Computed values

[HSE12s+SOC] CoNiCuGa2 in P3m1, #156 (remark: doubtful: the cell isn't fully relaxed): density of states within about 0.2 eV of the Fermi level = 0.367 states/eV per atom
[GGA-PBEsol] ordered Mg0.5Zn0.5O in I41/amd, #141: volume = 9.5 Å³/atom
[r²SCAN] Hf2IrPtCu2Al2 in P-4m2, #115: density of states within about 0.2 eV of the Fermi level = 0.469 states/eV per atom
[GGA-PBEsol] Mg3PI3 in Pm, #6: calculated band gap = 2.30 eV
[optB88-vdW] RbPtO6Cl in P312, -1% uniaxial strain along [0001]: volume = 15.0 Å³/atom
[EAM (force field)] Au3Cu2Ag in C2/m, #12: elastic Debye temperature = 213.7 K
[SevenNet-0 (machine-learned potential)] KHBr2 in R-3m, #166: elastic constant C44 = 1.42 GPa, Poisson's ratio (Hill average) = 0.401, longitudinal speed of sound in a polycrystal = 2.120 km/s, transverse speed of sound in a polycrystal = 0.862 km/s, elastic Debye temperature = 87.02 K
[HSEsol+SOC] ordered Mg0.75Hg0.25S0.5Se0.5 in Pmm2, #25: volume = 24.6 Å³/atom
[mBEEF] CdRh2Al in Fm-3m, #225: energy of formation = -0.59 eV/atom
[GGA-PBEsol] Na2InSbIBr5 in P1, #1 (remark: doubtful): mean electron mass = 0.59 m_e
[rMS-RPBEl] ZnSnPAs in I212121: mean electron mass = 0.04 m_e
[vdW-DF3-opt2] SiC2N4 in Pn-3m: energy of formation = -0.19 eV/atom